vdW-DF3-opt1 predicts that MgLaAu2Zn2 (C2/m) has a DOS within ~0.4 eV of E_F of 0.572 states/eV per atom.
DFT-HSE06 predicts that Sn_Al (7-fold site) in Sr-Cu-Al compound SrCu₂Al₃ (Cmcm) (site fraction 1/12) has a DOS within ~0.4 eV of E_F of 0.177 states/eV per atom.
DFT (LDA) predicts that Sc4Au3Sn (R-3m) has a DOS within ~0.4 eV of E_F of 0.854 states/eV per atom.
r2SCAN+SOC predicts that the La-Ir-Pt-Sn compound La₃Ir₂PtSn₃ (P31m) has a DOS within ~0.4 eV of E_F of 0.449 states/eV per atom.
DFT-HSE06 predicts that Bi_Sc (8-fold site) in Sc₅Si₃ (scandium silicide) (P6₃/mcm) (with 10% bismuth) has a DOS within ~0.4 eV of E_F of 0.465 states/eV per atom.
DFT-HSE06 gives the Sc-Pd-Ni compound Sc₃Pd₂Ni (P4/mmm) a DOS within ~0.4 eV of E_F of 0.515 states/eV per atom.
AM05 predicts that the Ta-Fe-Ga compound TaFeGa₅ (P4/mmm) has a DOS within ~0.4 eV of E_F of 0.514 states/eV per atom.
DFT (LDA) gives Zr₄Ti₃N₇ (zirconium titanium nitride) (P1̄) a DOS within ~0.4 eV of E_F of 0.383 states/eV per atom.
DFT-r2SCAN predicts that neutral Sc_Ba (site 1 of 2) in Ba₃Sc₂TaO₉ (barium scandium tantalum oxide) (P3̄m1) (30-atom simulation cell) has a DOS within ~0.4 eV of E_F of 0.431 states/eV per atom.
DFT-PBEsol predicts that the Zr-V-Mn compound Zr₂V₃Mn (R3̄m) has a DOS within ~0.4 eV of E_F of 1.135 states/eV per atom.
DFT-r2SCAN gives CoNi₂Si₃ (cobalt nickel silicide) (P4/mmm) a DOS within ~0.4 eV of E_F of 0.413 states/eV per atom.
SG4 gives ordered Zr₅Mo₀.₅W₀.₅ (P1̄) a DOS within ~0.4 eV of E_F of 1.354 states/eV per atom.
DFT-PBEsol predicts that Pb_Fe (next to 4 Fe and 4 Si) in D03 triiron silicide (site fraction 1/24) has a DOS within ~0.4 eV of E_F of 0.840 states/eV per atom, a spin polarization ratio near the Fermi energy of 7.47 %, a net magnetic moment of the simulation cell (spin only) of 37.33 μB and a maximum local spin moment of 2.540 μB.
DFT-PBEsol gives a neutral O interstitial in TiCuAl5 (R3m) (28-atom cell) a DOS within ~0.4 eV of E_F of 0.546 states/eV per atom.
DFT-r2SCAN gives a neutral Cr-on-Pd antisite (site 4 of 5) in CrPd14Te (P4/mmm) (32-atom cell) a DOS within ~0.4 eV of E_F of 1.056 states/eV per atom, a spin polarization ratio near the Fermi energy of 25.32 %, a net magnetic moment of the simulation cell (spin only) of 9.665 μB and a maximum local spin moment of 3.440 μB.
DFT (LDA) predicts that Sb₅Se₅S₂ (C2/m) has a DOS within ~0.4 eV of E_F of 0.302 states/eV per atom.
DFT-PBEsol predicts that Al_Si (12-fold site) in Ti₁₀Si₇ (titanium silicide) (P3̄1m) (site fraction 1/14) has a DOS within ~0.4 eV of E_F of 0.765 states/eV per atom.
DFT-PBEsol predicts that Ta_Mo (site 3 of 3) in Mo₅B₂P (I4/mcm) (with 10% tantalum) has a DOS within ~0.4 eV of E_F of 0.617 states/eV per atom.
DFT-HSE06 predicts that Zr₈N₃O₂ (C2/m) has a DOS within ~0.4 eV of E_F of 0.373 states/eV per atom.
DFT (LDA) predicts that a neutral H interstitial in GaAlBi2 (R3m) (28-atom cell) has a DOS within ~0.4 eV of E_F of 0.128 states/eV per atom.
r2SCAN+rVV10 gives Ta4GeS7 (Cm) (close pair) a DOS within ~0.4 eV of E_F of 0.524 states/eV per atom and a pairwise interaction energy ΔE_int (positive = repulsive) of -1.710 eV.
DFT-HSE06 gives O_C in HfTaCN (P3m1) (site fraction 1/9) a DOS within ~0.4 eV of E_F of 0.208 states/eV per atom.
HSE12 gives MoPt₂Ge₃ (molybdenum platinum germanide) (Pmc2₁) a DOS within ~0.4 eV of E_F of 0.162 states/eV per atom.
DFT-HSE06 predicts that neutral v_Rh in Nb-Rh compound Nb₇Rh (R3̄m) (32-atom simulation cell) has a DOS within ~0.4 eV of E_F of 0.776 states/eV per atom.